Simulation summary

crystal	symmetry	case	method	result
Au-In-Sn compound AuInSn2	P-3m1	-	DFT (PBEsol)	density of states within about 0.2 eV of the Fermi level 0.357 states/eV per atom; mean Fermi velocity 9.323 10⁵ m/s
Ta2WCN2	P-6m2	-	optB88-vdW	density of states within about 0.2 eV of the Fermi level 0.273 states/eV per atom
rock-salt zirconium mononitride	-	(001) biaxial strain, ε = -1.5%	DFT (PBEsol)	density of states within about 0.2 eV of the Fermi level 0.320 states/eV per atom; mean Fermi velocity 10.39 10⁵ m/s; energy relative to the unstrained cell 11.74 meV/atom; mean in-plane stress, positive in tension -10.75 GPa
bismuth ruthenium scandium oxide Bi2RuScO6	P4/mmm	-	DFT (PBEsol)	density of states within about 0.2 eV of the Fermi level 0.373 states/eV per atom; spin polarisation near the Fermi level -25.50 %; largest spin moment on one atom 0.825 μB
delta-SbNi3	-	-	DFT (PBEsol)	density of states within about 0.2 eV of the Fermi level 0.716 states/eV per atom
Nb2CN	Pmmn	-1% axial strain in the [001] direction	r2SCAN meta-GGA	density of states within about 0.2 eV of the Fermi level 0.396 states/eV per atom
Ti-Rh-Al compound TiRhAl2	I4/mmm	using the TiCoAl2 cell parameters	DFT (PBE)	density of states within about 0.2 eV of the Fermi level 0.765 states/eV per atom; mean Fermi velocity 2.415 10⁵ m/s; spin polarisation near the Fermi level 74.99 %; largest spin moment on one atom 0.833 μB
lead tin niobium oxide PbSnNb2O6	P4/mmm	(100) biaxial strain, ε = +1.6%	DFT (PBE)	density of states within about 0.2 eV of the Fermi level 0.422 states/eV per atom